| Compound | Theory | Energy change from the start [eV] |
|---|---|---|
| Si: the Si(001) surface with 3 O added, structure 936a05 | PBEsol | -2.97 |